Calculated properties

Q: What does HSE06+D3 give for F (fluorine) (space group R-3m) (at 6 GPa) (remark: doubtful: two programs disagree under rVV10)?
A: The computed smallest valence-to-conduction band gap at the same k-point is 5.413 eV and the hole conductivity effective mass (directional harmonic mean) is 3.036 m0.

Q: What does HSE06 give for Cd6 S2 Se5 Zn1 (space group R3m) (-3.6% biaxial strain in the (0001) plane, other dimensions held)?
A: The computed smallest valence-to-conduction band gap at the same k-point is 1.676 eV.

Task: estimate the HSE06 result for sodium indium fluoride (Na5InF8) (space group I-4).
Answer: computed smallest valence-to-conduction band gap at the same k-point 6.843 eV and total-energy difference E − E_R-3m 39.11 meV atom⁻¹

Q: What does HSE06+D3 give for Sn6H16O4P2 (space group P-1) (+1.5% biaxial strain in the (100) plane, other dimensions held)?
A: The computed smallest valence-to-conduction band gap at the same k-point is 3.623 eV, the hole conductivity effective mass (directional harmonic mean) is 1.392 m0, the strain energy is 0.355 meV atom⁻¹ and the average in-plane normal stress (+ tensile, − compressive) is 0.417 GPa.

Q: What does r²SCAN give for an isolated sheet of ordered PbSe0.5Te0.5?
A: The computed smallest valence-to-conduction band gap at the same k-point is 1.422 eV.

Task: estimate the DSH result for Br1 Cd1 I1 (space group P6_3mc) (at 4 GPa).
Answer: computed smallest valence-to-conduction band gap at the same k-point 3.671 eV

Task: estimate the HSE06 result for hafnium titanium nickel silicide (HfTiNi2Si2) (space group R3m) (-1% biaxial strain in the (0001) plane).
Answer: computed smallest valence-to-conduction band gap at the same k-point 1.534 eV, hole conductivity effective mass (directional harmonic mean) 0.683 m0, strain energy 3.761 meV atom⁻¹ and average in-plane normal stress (+ tensile, − compressive) -3.618 GPa

Q: What does HSE06 give for O12 Pd2 Se1 Sr2 Te1 (space group C2)?
A: The computed smallest valence-to-conduction band gap at the same k-point is 3.496 eV and the hole conductivity effective mass (directional harmonic mean) is 2.775 m0.

Task: estimate the GFN1-xTB (tight binding) result for C1 Ge2 Si7 (space group Imm2) (+1.5% shear strain between [010] and [100]) (remark: doubtful: the gap is so narrow that the bands may be crossed or inverted).
Answer: computed smallest valence-to-conduction band gap at the same k-point 0.158 eV

Measurements on unstrained As2O3 (monoclinic, P21/c) find a band gap of 4.0 eV.
Task: estimate the rev-vdW-DF2 result for As2O3 (arsenic(III) oxide) (space group R3m) (-3% uniaxial strain along [1-100]) (remark: doubtful: it relaxed to a cell whose proportions differ from the given one's by over 8%).
Answer: computed smallest valence-to-conduction band gap at the same k-point 2.640 eV

Q: What does PBEsol give for Br3 Cl1 Cs2 Ge1 (space group Immm) (-3% biaxial strain in the (001) plane)?
A: The computed smallest valence-to-conduction band gap at the same k-point is 0.918 eV.

Task: estimate the r2SCAN0 result for Al1 As6 B1 Ga4 (space group P3m1) (-1% biaxial strain in the (11-20) plane).
Answer: computed smallest valence-to-conduction band gap at the same k-point 1.484 eV

Task: estimate the HSE06 result for Ag2 Ge1 S2 Se2 Zn1 (space group Fmm2) (on the lattice of Ag2CdGeS2Se2).
Answer: computed smallest valence-to-conduction band gap at the same k-point 0.949 eV

Q: What does PBEsol give for calcium titanium tin oxide (Ca2TiSnO6) (space group Fm-3m) (on the lattice of Pb2TiSnO6)?
A: The computed smallest valence-to-conduction band gap at the same k-point is 3.055 eV.

Task: estimate the DD-RSH-CAM result for PH4Br (phosphonium bromide) (space group P4/nmm).
Answer: computed smallest valence-to-conduction band gap at the same k-point 6.522 eV

Task: estimate the r²SCAN result for lead cadmium selenide (PbCdSe2) (space group P6_3mc).
Answer: computed smallest valence-to-conduction band gap at the same k-point 1.634 eV